Calculated properties

Cu2AlBr8 [P-1, #2] by r2SCAN+rVV10 → volume 26.3 Å^3/atom
Eu5O4(SeO3)2I3 [C2/m, #12] by r2SCAN → volume 19.3 Å^3/atom
Mn5Pd4Au [P4/mmm, #123] by r2SCAN → volume 15.0 Å^3/atom
W2RhIr9 [P4/mmm] by r2SCAN → volume 14.4 Å^3/atom
Fe2I5Br [P1, #1] by r2SCAN+U+rVV10 → volume 38.2 Å^3/atom
BaMg2PtAg [I4mm, #107] by r2SCAN → volume 24.5 Å^3/atom
Ba2ErBiO6 [C2/m, #12] by r2SCAN → volume 15.7 Å^3/atom
K2LiF4 [C2/m] by r2SCAN → volume 14.4 Å^3/atom
Ta2Ni2GeSi [Pmc21, #26] by r2SCAN → volume 13.6 Å^3/atom
Li3Mg2IrO6 [C2/m] by r2SCAN → volume 9.2 Å^3/atom
Mo2CoNi6 [C2/m, #12] by r2SCAN → volume 11.5 Å^3/atom
SrCaMn2O6 [Pmc21, #26] by r2SCAN+U → volume 10.7 Å^3/atom